DFT results

crystal & case & theory & remark & result \\
\hline
dipolar dissociation (DD) channel e⁻ + FeBr₂(CO)₄ → Br⁻ + [FeBr(CO)₄]⁺ + e⁻ (gas phase) & - & PBE0-D3(BJ)//ωB97X-D3(BJ) & not checked against measurements; a ground state's spin is unsure & minimum energy thermochemically required for the reaction at 0 K 6.93 eV \\
adsorbed H atom on the Si-terminated CoSi₂(111) surface precovered with 5.4 SiCl/nm² & slab cell with a surface area of 1.12 nm² & optB88-vdW//rev-vdW-DF2 & the same calculation in rev-vdW-DF2 missed its lab check on clean surfaces & formation energy relative to H₂(g) -0.12 eV; change in adsorption energy relative to the clean surface (positive = weaker binding) 0.19 eV \\